| Compound | System | Method | Remark | Infrared intensity (per cell, field normal to the surface) [km/mol] |
|---|---|---|---|---|
| hydroxylated α-cristobalite SiO₂(101) (single silanols, 4.9 OH/nm²) | band of the symmetric Sn-N stretch of N bonded to two C and Sn (mixed with the skeletal bend at N bonded to two C and Sn; one mode per cell) at the reacting site after the step O-SiMe3* + Sn(NMe2)4 → O-Sn(NMe2)3* + SiMe3(NMe2) (earlier: SiMe3(NMe2) binds at O-H and loses NMe2 as HNMe2), 1.6 nm² per periodic cell | rev-vdW-DF2 | not checked against measurements; the product may have lower forms | 0.7 |